First-principles data

Q: What does r2SCAN+rVV10 give for Br$_{2}$/Ge(100)-p(2×2), clean surface with buckled dimers (not dissociated, surface concentration 0.78E14 cm-2) (remark: the gap nearly closes, so it's sensitive to the cell and method; at best metastable, as a reacted form is lower in r2SCAN+rVV10)?
A: The deformation energy of the surface is 0.16 eV, the deformation energy of the adsorbate is 0.59 eV, the interaction energy of the deformed adsorbate and surface is -1.75 eV, the nonlocal dispersion term of the adsorption energy is -0.11 eV, the zero-point energy change on adsorption is 0.01 eV and the highest harmonic wavenumber of the adsorbate is 226 cm-1.

Task: estimate the rev-vdW-DF2 result for a 4-layer stack of WS2 in AbA BaB AbA BaB stacking (sites lettered from the bottom, anions in capitals) (remark: not checked against measurements).
Answer: mean electrostatic potential at layer 2's atoms minus layer 1's (from the bottom) 8.1 mV, mean electrostatic potential at layer 3's atoms minus layer 2's (from the bottom) 0.0 mV and mean electrostatic potential at layer 4's atoms minus layer 3's (from the bottom) -8.1 mV

Q: What does r2SCAN give for polar o-Hf$_{0.5}$Zr$_{0.5}$O$_{2}$ with 9.38% of the cations replaced by Be and 4.69% of the O sites left vacant as compensation (zero stress, single Zr$_{15}$Hf$_{14}$Be$_{3}$O$_{61}$ SQS, single domain, axis 1 ∥ long axis, axis 3 ∥ P (fluorite reference)) (remark: not checked against measurements)?
A: The elastic constant C11 is 322 GPa, the elastic constant C22 is 331 GPa, the elastic constant C33 is 343 GPa, the elastic constant C23 is 116 GPa, the elastic constant C13 is 111 GPa and the elastic constant C12 is 129 GPa.

Q: What does ωB97M-V//ωB97X-D3(BJ) give for the product complex of the gas-phase reaction Hf(N(CH3)2)3Cp + C6H5OH → Hf(OC6H5)(N(CH3)2)2Cp + HN(CH3)2 (singlet; second reactant: a molecular model of a phenolic hydroxyl; surface modeled: an oxidised carbon mask, or a resist) (remark: not checked against measurements)?
A: The enthalpy at 298 K relative to the separated reactants is -135.1 kJ/mol.

Q: What does LAK on r2SCAN geometries give for an O atom (bonded to 3 In and 1 Zn; 2.60 Å from the defect) at interstitial H (charge -1; as H on metal; nearest metals In at 1.8 Å, In at 2.1 Å, Zn at 2.2 Å, Zn at 2.8 Å and Ga at 3.0 Å) in amorphous In-Ga-Zn oxide (In:Ga:Zn = 4:1:1) (remark: such values missed their lab check; a learned potential made the glass; the structure isn't a minimum in HSE06; usually not the lowest form at this charge)?
A: The quadrupole coupling C_Q of ¹⁷O is -3.43 MHz.

Task: estimate the PBE0-D3(BJ)/SMD//B3LYP-D4 with 12 explicit outer waters result for the aqueous equilibrium [Ge(C4H4O6)(OH)3(H2O)]⁻ ⇌ [Ge(C4H3O6)(OH)3]²⁻ + H2O + H⁺ (ligand, in any protonation state: L-tartrate) (remark: the same calculation in ωB97M-V/SMD missed its lab check; the method's mean absolute error on like measurements is 2.2 log units).
Answer: pKa at 25 °C 4.2

Task: estimate the DD-PBE0 on HSE06 geometries result for a titanium-on-silicon substitution in sinoite (N$_{2}$OSi$_{2}$) (charge -1, spin 1/2, about C1 symmetry, nucleus: Si with 1 O at 1.64 Å and 3 N at 1.67 to 1.74 Å, 3.09 Å from the atom with the most spin) (remark: the isotropic part lacks core polarization).
Answer: isotropic ²⁹Si hyperfine coupling a -31.4 MHz and axial ²⁹Si hyperfine coupling b (A∥ = a + 2b) -1.65 MHz

Task: estimate the rev-vdW-DF2//r2SCAN+rVV10 result for the reaction Hf(OtBu)4 → Hf(OtBu)3* + OtBu* (Hf(OtBu)4 = tetrakis(tert-butoxo)hafnium) on amorphous TiO$_{2}$ with 4.1 OH/nm² (1.46 nm² supercell) (remark: r2SCAN+rVV10 missed its lab check on barriers; crowded by its periodic images; one patch of a glass that a learned potential made).
Answer: activation barrier (from the adsorbed state) 0.35 eV and transition-state energy (relative to the separated reactants) -1.66 eV

Task: estimate the r2SCAN + SOC + Boltzmann transport with a constant mean free path result for B$_{2}$Mo$_{2}$Ru (Pnnm) (at the r2SCAN equilibrium geometry, lattice constants ordered c < a < b) (remark: not checked against measurements).
Answer: transverse orbital magnetoresistance Δρ/ρ (averaged over three axes, with field times mean free path at 100 T nm) 4.9 %, transverse orbital magnetoresistance Δρ/ρ (averaged over three axes, with field times mean free path at 1000 T nm) 100 %, longitudinal orbital magnetoresistance Δρ/ρ (averaged over three axes, with field times mean free path at 100 T nm) 1.7 % and longitudinal orbital magnetoresistance Δρ/ρ (averaged over three axes, with field times mean free path at 1000 T nm) 23 %

Q: What does r2SCAN on HSE06 geometries give for a nitrogen-on-oxygen substitution paired with a hydrogen interstitial in monoclinic O$_{2}$Zr (charge -1, spin 1/2, on the O site with 3 Zr at a mean 2.09 Å, about C1 symmetry, nucleus: Zr with 7 O at 2.03 to 2.30 Å, 3.97 Å from the atom with the most spin) (remark: not checked against measurements; this charge is never the stable one)?
A: The quadrupole coupling eQVzz/h of ⁹¹Zr is -28.4 MHz.

Q: What does B2GP-PLYP-D3(BJ)//ωB97X-D3(BJ) give for the gas-phase dissociative ionization e⁻ + SiH2(NEtMe) → SiH(NEtMe) + H⁺ + 2 e⁻ (remark: not checked against measurements)?
A: The thermochemical threshold energy at 0 K is 15.71 eV.

Task: estimate the transition-state theory with Eckart tunneling on PW6B95-D3(BJ)//ωB97X-D3(BJ) result for the gas-phase reaction WF6 + Si(NH2)4 → W(NH2)F5 + SiF(NH2)3 (second reactant: a molecular model of an amino group; surface modeled: silicon nitride) (remark: not checked against measurements; part of the path wasn't followed, so the barrier may be higher).
Answer: log10 of the rate constant in cm³ molecule⁻¹ s⁻¹ (100 °C, high-pressure limit) -19.4, log10 of the rate constant in cm³ molecule⁻¹ s⁻¹ (200 °C, high-pressure limit) -18.5, log10 of the rate constant in cm³ molecule⁻¹ s⁻¹ (300 °C, high-pressure limit) -18.0 and log10 of the rate constant in cm³ molecule⁻¹ s⁻¹ (400 °C, high-pressure limit) -17.6

Q: What does RPBE//r2SCAN+rVV10 give for the removal of one surface atom as GaF3(g) on HF-adsorbed β-Ga$_{2}$O$_{3}$(010) (rearranged, initially clean, 5.1 molecules/nm²) (1.37 nm² surface cell) (remark: not checked against measurements; a rebuilt layer, which a real surface needn't reach; an upper bound)?
A: The removal energy (at the easiest site found, with any ligands taken from the surface) is 2.74 eV.

Q: What does r2SCAN+rVV10 give for the reaction Si-C + HF → Si-F + H-C of one molecule with one Si-C bond in hydrogenated amorphous silicon carbonitride (SiCN:H) with 39% H (modelled as Si36N22C28H54) (at one 1.85 Å bond picked as typical, with the attacked Si bonded to 1 H, 1 N and 2 C, and the leaving C to 1 H and 3 Si at angles of 106°, 110° and 116° to the bond) (remark: the glass is a bond-switching model)?
A: The zero-point correction to the energy of the molecule beside the bond before it reacts (relative to the free gas and the empty glass) is 0.07 eV, the zero-point correction to the transition-state energy (relative to the free gas and the empty glass) is -0.04 eV and the zero-point correction to the reaction energy (from the free gas and the empty glass) is 0.12 eV.

Q: What does r2SCAN+rVV10 give for a rearranged variant of OH/a-SiO$_{2}$ after 2.8 Cl-for-OH substitutions per nm² (1.45 nm² surface cell) (remark: a rebuilt layer, which a real surface needn't reach; from a provisional projection; one patch of a glass that a learned potential made)?
A: The mean Cl-Si ICOHP (added Cl bonded to 1 Si) is -8.44 eV and the mean Cl-Si bond order ICOBI (added Cl bonded to 1 Si) is 0.93.

Q: What does PBE0-D3(BJ)//ωB97X-D3(BJ) give for the gas-phase dissociation NHSiMe3 → (CH3)3SiN + H (parent molecule: trimethylsilylaminyl radical) (remark: not checked against measurements)?
A: The bond dissociation energy at 0 K is 4.01 eV.